When titanium incorporated on the niobium sublattice (site 2 of 2) in niobium trisulfide-I (1/8 substitution) is calculated with MACE-MPA-0+D3(BJ) (machine-learned potential) (remark: doubtful), the energy of substitution is -0.94 eV.
We ran PET-OMat-S (machine-learned potential) on iron incorporated on the molybdenum sublattice in MgMoN2 [#194] (1/8 substitution) and found that its energy of substitution is 3.61 eV.
We ran BLYP on strontium incorporated on the potassium sublattice (6-fold site) in K3ReH6 [#225] (1/12 substitution) (remark: doubtful: it includes the strain energy of another functional's geometry) and found that its energy of substitution is -0.62 eV.
We ran vdW-DF-cx on cobalt incorporated on the iron sublattice in NaLa2FeO6 [#148] (1/4 substitution) (remark: doubtful: it includes the strain energy of another functional's geometry) and found that its energy of substitution is 1.88 eV.
When Sb substituting for Bi (site 1 of 2) in Ca2Bi2O7 [Imma] (1 in 8) is calculated with r²SCAN+D3(BJ), the energy of substitution is -2.51 eV.
We ran DFT (r2SCAN) on platinum incorporated on the palladium sublattice (5-fold site) in La2Pd3ZnSn4 [#21] (1/9 substitution) and found that its energy of substitution is -0.37 eV.
When sulfur incorporated on the phosphorus sublattice (site 4 of 6) in GaAl2P3 [#6] (1/12 substitution) is calculated with MACE-MPA-0 (machine-learned potential), the energy of substitution is -0.21 eV.
We ran DFT (PBEsol) on gallium incorporated on the germanium sublattice (site 2 of 2) in SnGe2Si5 [#25] (1/8 substitution) and found that its energy of substitution is 0.39 eV.
When In substituting for Pt in orthorhombic PtSi [Pnma] (1 in 16) is calculated with r²SCAN+SOC (remark: doubtful: it includes the strain energy of another functional's geometry), the energy of substitution is 3.58 eV.
When Cu substituting for B in w-BN [P63mc] (1 in 24) is calculated with DFT (PBEsol), the energy of substitution is 8.16 eV.
We ran DFT (PBEsol) on selenium incorporated on the chlorine sublattice in BaH2O7Cl2 [#15] (1/4 substitution) and found that its energy of substitution is -1.36 eV.
We ran rVV10 on In substituting for Sn (site 4 of 5) in Sn5S4Se6 [P3m1] (1 in 15) and found that its energy of substitution is 0.36 eV.
We ran BLYP on Al substituting for Ti in BaSrTiSe4 [P21/m] (1 in 4) (remark: doubtful: it includes the strain energy of another functional's geometry) and found that its energy of substitution is 1.61 eV.
We ran PET-OMAD-S (machine-learned potential) on tin incorporated on the bismuth sublattice (5-fold site) in Ba2SrPd4Bi3 [#21] (1/9 substitution) and found that its energy of substitution is -0.33 eV.
When silver incorporated on the palladium sublattice in Na2PdH4 [#139] (1/4 substitution) is calculated with MS0 (remark: doubtful: it includes the strain energy of another functional's geometry), the energy of substitution is 2.57 eV.
When molybdenum incorporated on the titanium sublattice in Zr2TiGa2 [#12] (1/7 substitution) is calculated with DFT (PBEsol), the energy of substitution is 0.43 eV.